According to PBEsol, Si: the Si(001) surface with 1 N, 3 P and 2 H added, and 3 Si removed, structure 3996a7 has an energy relative to the initial configuration of 0.11 eV.